DFT results

With r²SCAN, we obtain for Al on Si's site next to Ga on Si's site in diamond cubic Si (space group Fd-3m) (net spin 0 μB at charge 0 and 1 μB at charge -1) (remark: such values missed their lab check) a full width at half maximum of the emission band at 0 K for electron capture at charge 0 of 0.17 eV and an emission linewidth at 0 K for hole capture by the -1 charge state of 0.10 eV.
With HISS, we obtain for an interstitial H atom neighboring a native O interstitial in β-Ga$_2$O$_3$ (space group C2/m, no. 12) (total magnetic moment 1 μB for q = +2 and 0 μB for q = +1) (remark: the pair isn't bound at some charges; such values missed their lab check) a full width at half maximum of the emission band at 0 K for electron capture at charge +2 of 0.66 eV.
Calculations on a C vacancy defect neighboring an interstitial H atom in 4H-SiC (C_k site, net magnetic moment 0 μB when the charge is +1 and 1 μB when it is 0) with HISS (remark: such values missed their lab check) yield a full width at half maximum of the emission band at 0 K for electron capture at charge +1 of 0.39 eV and an emission linewidth at 0 K for hole capture by the 0 charge state of 0.39 eV.
Calculations on Te on O's site in alpha-Al2O3 (space group R-3c) (net spin 1 μB at charge +3 and 0 μB at charge +2, in a metastable form at charge +3) with DD-r2SCAN (remark: one charge is never the lowest (negative U); such values missed their lab check) yield a full width at half maximum of the emission band at 0 K for electron capture at charge +3 of 0.72 eV and an emission linewidth at 0 K for hole capture by the +2 charge state of 0.64 eV.
Calculations on N replacing O in A-type La$_2$O$_3$ (total spin moment of 1 μB in the +4 charge state and 2 μB in the +3 charge state, with a metastable structure in the +4 charge state) with HSE06 (remark: may be a broken-symmetry spin state; one charge is never the lowest (negative U); such values missed their lab check) yield a full width at half maximum of the emission band at 0 K for electron capture at charge +4 of 0.45 eV.
With HISS, we obtain for Si replacing Hf neighboring an O vacancy defect in monoclinic HfO$_2$ (space group P2$_1$/c, no. 14) (O site in a shell of 3 Hf, mean radius 2.08 Å, charge states +2 and +1 with net moments of 0 μB and 1 μB respectively) (remark: one charge is never the lowest (negative U); the host also self-traps holes; such values missed their lab check) an emission linewidth at 0 K for hole capture by the +1 charge state of 0.52 eV.
Calculations on F on O's site in rutile TiO2 (space group P42/mnm) (net spin 0 μB at charge +1 and 1 μB at charge 0) with DD-r2SCAN (remark: depends on the cell's size; the host also self-traps holes; such values missed their lab check) yield an emission linewidth at 0 K for hole capture by the 0 charge state of 0.52 eV.
With HISS, we obtain for B on Si's site next to Si on N's site in β-Si3N4 (space group P63/m) (on the N site with 3 Si neighbours at a mean 1.74 Å, net spin 1 μB at charge -1 and 0 μB at charge -2, in a metastable form at charge -1) (remark: one charge is never the lowest (negative U); the same atoms are lower as another defect; such values missed their lab check) a full width at half maximum of the emission band at 0 K for electron capture at charge -1 of 0.51 eV and an emission linewidth at 0 K for hole capture by the -2 charge state of 0.53 eV.
Calculations on N replacing O neighboring an interstitial H atom in wurtzite ZnO (space group P6$_3$mc, no. 186) (total magnetic moment 1 μB for q = +3 and 0 μB for q = +2) with HISS (remark: one charge is never the lowest (negative U); the pair isn't bound at some charges; such values missed their lab check) yield a full width at half maximum of the emission band at 0 K for electron capture at charge +3 of 0.56 eV.